With optB86b-vdW, we obtain for ordered AuSI$_{0.75}$Br$_{0.25}$ (P1) (remark: doubtful: it includes the strain energy of another functional's geometry) a mixing energy relative to AuSBr and AuSI in the P$\bar{1}$ structure of 0.129 meV/atom.